Computed values

- Sr2LaTaO6 (space group R-3): PBEsol (remark: doubtful) hole effective mass (harmonic mean over directions) 3.120 mₑ